DFT results

formula & case & theory & remark & result \\
\hline
Ge(111) with top-site H termination (one H per top Ge atom) and 0.8 Br per nm² substituted for H & reaction H(surface) + HBr(g) → Br(surface) + H2(g), 1.25 nm² cell & rev-vdW-DF2//r²SCAN+rVV10 & r2SCAN+rVV10 missed its lab check on metals & mean reaction energy (from zero up to this coverage) -0.96 eV \\
tetragonal SrTiO$_{3}$(001) with SrO termination, initially bare, after exchange of 2.5 O/nm², each for 2 Br & reaction O(surface) + 2 HBr(g) → 2 Br(surface) + H2O(g), 1.21 nm² cell & r²SCAN+rVV10 & not checked against measurements; a rebuilt layer, which a real surface needn't reach & mean reaction energy (from zero up to this coverage) -3.26 eV; mean reaction energy (from 0.8 per nm² up to this coverage) -2.94 eV \\